First-principles data

Calculations on V2MnAg2BaO8 [P-3] with r2SCAN+U yield a formation energy of -2.14 eV per atom. Calculations on MnIrF6 [P-1] with r2SCAN+U yield a formation energy of -2.19 eV per atom.